r2SCAN+rVV10 gives Fm-3m Ag(110) on Ia-3 Lu2O3(110) (remark: this method failed a lab check: work of separation) a work of separation of 1.04 J/m².
r2SCAN+rVV10 with HSE06 band edges predicts that a NaF(100)/MnS(100) stack has a valence offset (film less substrate) of -4.11 eV and a conduction offset (film less substrate) of 1.90 eV.
r2SCAN+rVV10 with HSE06 band edges gives the Cu2SnTe3(010)/Ba2BiSbO6(10-14) interface (remark: this method failed a lab check: a barrier's change between two metals on one substrate) an electron barrier of 0.820 eV and a hole barrier of 1.88 eV.
r2SCAN+rVV10 gives hexagonal C(0001) on ScB2(0001), coincidence cell 4 a work of separation of 1.73 J/m², a shortest distance across of 2.36 Å and a contact potential of 0.0285 eV.
r2SCAN meta-GGA gives Mg2Pd8P (P4/mmm, no. 123) a shear modulus of 52 GPa and a Young's modulus of 139 GPa.
r2SCAN+rVV10 with HSE06 band edges gives a KF(100)/Bi2TeO6(010) stack a valence offset (film less substrate) of -2.42 eV and a conduction offset (film less substrate) of 3.02 eV.
r2SCAN+rVV10 predicts that Ag(100) on ZnAl2O4(100), coincidence cell 3 has a shortest distance across of 2.27 Å and an interface dipole of -1.76 eV.
r2SCAN meta-GGA predicts that DyZrP2 (R-3m, no. 166) has a shear modulus of 76 GPa and a Young's modulus of 187 GPa.
r2SCAN+rVV10 with HSE06 band edges predicts that 4H SiC(10-10) on I41/a SrAu2O4(100) has a valence offset (film less substrate) of 0.868 eV and a conduction offset (film less substrate) of 0.881 eV.
HSE06 + SOC predicts that the In0.8125Al0.125Ga0.0625As/In0.125Al0.875As0.25Sb0.75 heterojunction grown on In0.875Al0.125As(001) has an electron barrier from the first layer into the second of 1.13 eV, a hole barrier from the first layer into the second of -0.265 eV, a computed first layer's gap of 0.559 eV and a computed second layer's gap of 1.43 eV.
r2SCAN+rVV10 gives Ge2ON2(110) on cubic C(110) a work of separation of 2.54 J/m² and a shortest distance across of 1.39 Å.
r2SCAN+rVV10 predicts that AlN(11-20) on MgTiO3(01-12) has a work of separation of 3.13 J/m², a shortest distance across of 1.80 Å and an interface dipole of 0.586 eV.
r2SCAN+rVV10 with HSE06 band edges gives a hexagonal GaN(11-20)/InVO4(011) stack a valence offset (film less substrate) of 1.78 eV and a conduction offset (film less substrate) of 0.327 eV.
r2SCAN+rVV10 gives cubic TaN(100) on RbCaF3(100) (remark: this method failed a lab check: work of separation) a work of separation of 1.36 J/m².
r2SCAN+rVV10 gives Mo3B2(201) on AlSb(110) a shortest distance across of 2.19 Å and an interface dipole of 0.287 eV.
r2SCAN+rVV10 with HSE06 band edges gives a Re(0001) coating on TiO2(101) (rutile structure) an electron barrier of 0.597 eV.